With LDA, we obtain for Al4GaSb5 (space group Imm2, no. 44) an electron band mass of 0.16 m_e.